Computed values

formula	system	method	remark	result
AlN(10-10), with one NH2 on each top Al and one H on each top N	etch step *Al + *NH2 + HF(g) + HF(g) → *Al-F + HF(g) + NH3(g) (HF turning NH2 into NH3, with a second HF as the proton's relay), 0.93 nm² cell	r2SCAN+rVV10	the saddle covers only a later part of the step	Al-F distance at the transition state (a bond that the reaction forms) 2.50 Å; F-H distance at the transition state (a bond that the reaction forms) 1.03 Å; N-H distance at the transition state (a bond that the reaction forms) 1.03 Å; F-H distance at the transition state (a bond that the reaction breaks, shorter of two) 1.28 Å; F-H distance at the transition state (a bond that the reaction breaks, longer of two) 1.88 Å; nitrogen–aluminum separation in the transition state for the bond that breaks 1.97 angstrom
RuAl(110) with 9.0 F per nm² on its terrace	etch step *AlF2 + *F → AlF3(g) (the Al is an adatom, and takes F from the terrace), 1.00 nm² cell	r2SCAN+rVV10	other bonds change too; r2SCAN+rVV10's magnetism here may be an artefact	aluminum-fluorine distance in the transition-state geometry, for the bond that forms 2.77 angstrom; Al–F distance at the saddle point, shorter of two bonds broken by the reaction 1.73 angstrom; Al-F distance at the transition state, a bond that the reaction breaks, longer of two 3.19 angstrom; ruthenium-fluorine distance in the transition-state geometry, for the bond that breaks 3.70 angstrom; minimum possible magnitude of the TS imaginary frequency 40 cm⁻¹
fluorinated α-Al2O3(0001), with 15.3 bridging F per nm²	etch step *AlF3 + *O + HF(g) + HF(g) → *AlF3-F + *O-H + HF(g) (HF splitting its H-F bond over AlF3 and O, with a second HF as the proton's relay), 1.37 nm² cell	r2SCAN+rVV10	-	aluminum-fluorine distance in the transition-state geometry, for the bond that forms 1.89 angstrom; fluorine-hydrogen distance in the transition-state geometry, for the bond that forms 1.17 angstrom; oxygen-hydrogen distance in the transition-state geometry, for the bond that forms 1.22 angstrom; F–H distance at the saddle point, shorter of two bonds broken by the reaction 1.13 angstrom; F-H distance at the transition state, a bond that the reaction breaks, longer of two 1.25 angstrom; minimum possible magnitude of the TS imaginary frequency 1121 cm⁻¹
Al(111) with 3.6×10¹⁴ F/cm² on its terrace	etch step *AlF2 + *F → AlF3(g) (the Al is an adatom, and takes F from the terrace), 1.10 nm² cell	r2SCAN+rVV10	-	aluminum-fluorine distance in the transition-state geometry, for the bond that forms 2.76 angstrom; aluminum-fluorine distance in the transition-state geometry, for the bond that breaks 1.70 angstrom; minimum possible magnitude of the TS imaginary frequency 103 cm⁻¹